First-principles data

Compound	Case	Functional	Remark	Intensity-weighted average harmonic wavenumber [1/cm]
SiO2(101) (α-cristobalite, 4.9 single silanols/nm²)	band of the antisymmetric C-H stretch of CH3 bonded to C (2 modes per cell) at the reacting site after the step O-SiMe3* + ZnEt2 → O-ZnEt* + SiMe3Et (earlier: SiMe3(NMe2) binds at O-H and loses NMe2 as HNMe2), in-plane cell area of 1.6 nm²	PBEsol	such values missed their lab check in r2SCAN+rVV10; the product may have lower forms	3012